{"formula": "clean Cu(111) surface", "case": "HfCl4 adsorbed on a full inhibitor layer of isopropanol (bound by iPrOH → C3H7O* + ½ H2; 3.4 per nm²), less one molecule per cell,, 1.48 nm² cell", "xc": "transition-state theory on optB88-vdW//r2SCAN+rVV10", "remark": "not checked against measurements; with estimated vibrations", "Arrhenius activation energy E_a,des for desorption of the intact molecule, T = 250 °C [eV]": 0.74, "log10[k_des,mol (s⁻¹)] at 150 °C": 8.0, "log10[k_des,mol (s⁻¹)] at 250 °C": 9.7, "log10[k_des,mol (s⁻¹)] at 350 °C": 10.8}
{"formula": "clean W(110) surface", "case": "reaction [C2H3O2]* + WF6 → F* + [C2H3O2]WF5* at a full inhibitor layer of acetic acid (bound by AcOH → C2H3O2* + ½ H2; 7.4 per nm²), 1.48 nm² cell", "xc": "rev-vdW-DF2//r2SCAN+rVV10", "remark": "not checked against measurements; a higher saddle may lie on the way; its electronic state is in doubt; the adsorbed precursor is ionized, so this holds only at about one per cell", "activation barrier from the adsorbed state [eV]": 3.48}
{"formula": "amorphous HfO2 with 6.7 OH per 100 Å² of surface", "case": "reaction Hf(NEtMe)4 → HfC12H32N4(H)* (in which the surface's O-H bond parts, with what it took from the surface in brackets; Hf(NEtMe)4 = tetrakis(ethylmethylamido)hafnium) at a full inhibitor layer of ethanol (bound by EtOH + OH* → C2H5O* + H2O; 5.9 per nm²), less one molecule per cell,, 1.19 nm² cell, gas at 10 Pa", "xc": "transition-state theory on rev-vdW-DF2//r2SCAN+rVV10", "remark": "not checked against measurements; a product has no bond to the surface, and might desorb; an unconfirmed saddle; crowded by its periodic images; one patch of a glass that a learned potential made; the product can fall back, so it assumes a further step that takes 1 s; with estimated vibrations", "log10 of net reaction events per site per second at 150 °C, disregarding competing reactions": -16.6, "log10 of net reaction events per site per second at 250 °C, disregarding competing reactions": -17.0, "log10 of net reaction events per site per second at 350 °C, disregarding competing reactions": -17.2}
{"formula": "clean (100)-oriented TiN surface", "case": "reaction [C4H9S]* + RuCpEt(CO)2 → [C4H9S]Ru(C5H5)Et(CO)* + CO (RuCpEt(CO)2 = dicarbonyl(cyclopentadienyl)(ethyl)ruthenium) at a full inhibitor layer of butanethiol (bound by BuSH → C4H9S* + ½ H2; 5.6 per nm²), 1.78 nm² cell", "xc": "rev-vdW-DF2//r2SCAN+rVV10", "remark": "not checked against measurements; from a constrained structure, not a true saddle; its electronic state is in doubt; the reference layer relaxed to a lower form", "activation barrier from the adsorbed state [eV]": 5.66}
{"formula": "clean Ru(0001) surface", "case": "reaction C5H7N2* + H2 → IMe + H* at a full inhibitor layer of 1,3-dimethylimidazol-2-ylidene (bound by IMe → C5H7N2* + ½ H2; 3.8 per nm²), 1.57 nm² cell", "xc": "optB88-vdW//r2SCAN+rVV10", "remark": "r2SCAN+rVV10 missed its lab check on layers' densities and losses", "reaction energy with the products still adsorbed, referenced to the separated reactants [eV]": -0.12, "overall energy change of reaction from isolated reactants to isolated products [eV]": 1.46, "ΔE, separated reactants → separated products, annealed surface [eV]": 1.31, "gaseous product desorption energy [eV]": 1.58}
{"formula": "methylated a-SiO2 representing SiOCH, with surface densities of 2.8 nm⁻² for Si-CH3 and 1.4 nm⁻² for OH", "case": "reaction C10H23Si* + H2 → C10H24Si + H* at a full inhibitor layer of (dimethylamino)dimethyl(octyl)silane (bound by SiMe2(nOct)(NMe2) + H* → SiC10H23* + C2H7N; 0.7 per nm²), 1.45 nm² cell", "xc": "ωB97M-V//r2SCAN+rVV10", "remark": "r2SCAN+rVV10 missed its lab check on layers' densities and losses; one patch of a glass that a learned potential made; the slab may have a lower form", "reaction energy with the products still adsorbed, referenced to the separated reactants [eV]": 0.88, "overall energy change of reaction from isolated reactants to isolated products [eV]": 1.82, "gaseous product desorption energy [eV]": 0.95}